Compound	Space group	Case	Theory	Calculated band-gap energy [eV]
monoclinic C₁₃H₁₀N₄O₅	C2	biaxial ε∥ = -1.5%, (010) plane	HISS	3.30